crystal & symmetry & system & theory & modulus of rigidity at low strain [GPa] \\
\hline
NiAl (nickel monoaluminide) & Pm-3m & fully relaxed (110)[1-10] shear deformation & r2SCAN meta-GGA & 42 \\
Ti$_{5}$Si$_{3}$ (pentatitanium trisilicide) & P6$_{3}$/mcm & Mn$_{5}$Si$_{3}$-type, (01-10)[0001] shear, other stress components relaxed & r2SCAN meta-GGA & 102 \\